Calculated properties

Br₂Cl₂Cs₂Mg (space group I4/mmm); r2SCAN+rVV10; rigidity modulus: 8 GPa; tensile modulus: 20 GPa
strontium cerium oxide Sr₅Ce₂O₈ (space group Cmcm); r2SCAN; rigidity modulus: 34 GPa; tensile modulus: 91 GPa
AsLaSrTe (space group R3m); r2SCAN+rVV10; rigidity modulus: 32 GPa; tensile modulus: 78 GPa
black dioptase (copper metasilicate) (space group R-3); r2SCAN+U+rVV10; rigidity modulus: 34 GPa; tensile modulus: 91 GPa
AsCs₂Se₂ (space group P2₁/c); r2SCAN+rVV10; rigidity modulus: 6 GPa; tensile modulus: 16 GPa
GeI₂Sr₃ (space group C2/m); r2SCAN+rVV10; rigidity modulus: 15 GPa; tensile modulus: 37 GPa
bismuth cobalt iridium selenide Bi₂CoIrSe₂ (space group P2₁); r2SCAN+rVV10; rigidity modulus: 62 GPa; tensile modulus: 157 GPa
In₂S₂Te (space group R-3m); r2SCAN; rigidity modulus: 16 GPa; tensile modulus: 40 GPa
Y16AlSi11 (space group P-4); r2SCAN; rigidity modulus: 44 GPa; tensile modulus: 109 GPa
rhodium titanium vanadium sulfide RhTi₃V₄S₁₄ (space group P3); r2SCAN; rigidity modulus: 36 GPa; tensile modulus: 89 GPa
Al₄Sb₂SnTe (space group I-4); r2SCAN+rVV10; rigidity modulus: 29 GPa; tensile modulus: 74 GPa
As₄CaGeNaSn₃ (space group Pm); r2SCAN+rVV10; rigidity modulus: 35 GPa; tensile modulus: 85 GPa